tetragonal SnPbO3 [P4mm] by PBE -> formation energy -1.24 eV/atom
tetragonal AlInP2 [P-4m2], +1.6% biaxial strain in (001), no Poisson relaxation by PW91 -> lowest optical phonon at the zone centre (negative if imaginary) 103.6 cm⁻¹
tetragonal MoW2Ge3Si3 [I4mm], (001) in-plane biaxial strain of +1% by r²SCAN -> lattice constant a 3.299 Å, lattice constant c 23.92 Å, density 9.767 g/cm³, mean distance to the nearest neighbour 2.605 Å, shortest distance from W to its first shell of neighbours 2.587 Å, longest distance from W to its first shell of neighbours 2.800 Å
rhombohedral TeSO6 [R-3], at a pressure of 4.5 GPa by GW (G0W0@PBEsol) -> theoretical smallest direct gap 3.110 eV
trigonal W4SeTe7 [P3m1], uniaxial strain ∥ [1-100]: -2% by rev-vdW-DF2 -> theoretical smallest direct gap 0.745 eV
Cd2SSe [P3m1], +2.4% biaxial strain in the (10-10) plane by PBE -> volume 28.6 Å³/atom
FeMoAs2 [Pmn21], -4.5% biaxial strain in the (100) plane, other dimensions held by PBE -> density of states within about 0.2 eV of the Fermi level 0.496 states/eV per atom, spin polarisation near the Fermi level -56.03 %, largest spin moment on one atom 1.718 μB, energy relative to the unstrained cell 78.74 meV/atom, mean in-plane stress, positive in tension -20.35 GPa
CoRuSi4 [I41/amd] by PBEsol -> formation energy -0.44 eV/atom
monoclinic Si5GeN8 [Cc], uniaxial strain ∥ [100]: -1.6% by r²SCAN -> electron effective mass 0.51 m_e
Pb3VO4F3 [R3] by PBE+U -> magnetic moment 0.00 μB/atom
orthorhombic TiTa3Si8 [C222], uniaxial strain ∥ [010]: +2.4% by LDA -> density of states within about 0.4 eV of the Fermi level 0.317 states/eV per atom
trigonal In2AlGa3N6 [P31m], uniaxial strain ∥ [1-100]: -3% by r²SCAN -> mean transverse strain 0.777 %